Ti5Si3 (space group P63/mcm), F bound to the Si vacancy, F coordinated by 3 Ti by r2SCAN+rVV10 on rescaled r2SCAN geometries (remark: not checked against measurements) -> binding energy of interstitial F to the vacancy (positive if they attract, without zero-point energy) 0.14 eV, binding energy of interstitial F to the vacancy (positive if they attract, with zero-point energy from r2SCAN) 0.13 eV
Co (space group Fm-3m), pair of carbon and nitrogen interstitials, 3.70 Å pair in a 108-site cell, first shells of 6 Co for C and 6 Co for N, 1 host atom common to both by DFT (r2SCAN) -> magnetic moment of C 0.11 μB, magnetic moment of N 0.02 μB
the reactant complex of the gas-phase abstraction Ru(cymene)(chd) + CH3 → Ru(cyclo[CH2CHCHCHCHCH])(cymene) + CH4, doublet; chd: 1,3-cyclohexadiene, cymene: p-cymene by r2SCAN-D4//ωB97X-D3(BJ) (remark: not checked against measurements) -> enthalpy at 298 K relative to the separated reactants -4.0 kJ/mol
clean rutile SnO2(110) surface, etch step SOCl2(g) → Cl (on 1 Sn) + SOCl (on 1 O and 1 Sn) (SOCl2 breaking its S-Cl bond), periodic slab with a lateral area of 1.29 nm² by RPBE//r2SCAN+rVV10 (remark: not checked against measurements; sensitive to the slab's thickness) -> reaction energy (from the separated reactants to the product) -1.18 eV
bare Ru(0001) surface, band of the symmetric Ru-C stretch of CH bonded to two C and Ru (mixed with the skeletal bend at CH bonded to two C and Ru; one mode per cell) at the reacting site before the step C5H5* → C5H4* + H* (earlier: Cp is adsorbed alone), lateral cell size 1.0 nm² by r2SCAN+rVV10 (remark: not checked against measurements) -> infrared intensity (per cell, field normal to the surface) 0.1 km/mol
SiH3CH3 adsorbed on Si-terminated IrSi(011) (axes b < a < c) precovered with 2.5 CH2CHCH2 per nm², simulation cell of 1.57 nm² in the surface plane by rev-vdW-DF2 -> net Bader charge on the adsorbate -0.01 e, work function change on adsorption 0.10 eV, highest harmonic wavenumber of the adsorbate 3021 cm-1
interstitial H near the interface of SiO2 on the polar faces of Al0.25Ga0.75N, 3.4 Å into the Al0.25Ga0.75N from interface 1, the metal face, (0001), of Al0.25Ga0.75N against SiO2, bonded to 1 N at charge +1, bonded to 2 Al + 1 Ga at charge -1 by hybrid DFT (HSE06) (remark: one site in one model; the H stays a proton, with its electrons on the stack's own atoms; this method missed its lab check) -> isotropic Ga-69 hyperfine coupling of the atom with the most spin (charge state 0) 4721.3 MHz
4H-SiC, Al_Si-Si_C pair, lowest formation energy configuration for each q by DD-r2SCAN (remark: not checked against measurements) -> relaxation volume (charge 0) 17.0 Å³, slope of the formation energy with tensile biaxial strain in the (001) plane (charge 0) -588 meV/%, slope of the formation energy with tensile strain under uniaxial stress along [100] (charge 0) -234 meV/%